Calculated properties

Mg$_6$Au$_2$Pd (P-3m1) by r²SCAN => density of electronic states g(E) within roughly 0.2 eV on either side of the Fermi level 0.285 states/eV per atom
Ta$_5$V (Cmmm) by LDA => density of electronic states g(E) within roughly 0.2 eV on either side of the Fermi level 1.474 states/eV per atom
Ta5Co (Cmmm) by GGA-PBEsol => density of electronic states g(E) within roughly 0.2 eV on either side of the Fermi level 0.757 states/eV per atom, spin polarization near the Fermi level 5.08 %, polycrystalline shear modulus in the Voigt-Reuss-Hill approximation 75.74 GPa, VRH Young's modulus 203.3 GPa, largest local spin magnetic moment μ$_{spin}$ 0.669 μ_B, Voigt-Reuss-Hill Poisson ratio ν$_{VRH}$ 0.342
ZrMoS$_4$ (Cm) by optB86b-vdW => density of electronic states g(E) within roughly 0.2 eV on either side of the Fermi level 0.593 states/eV per atom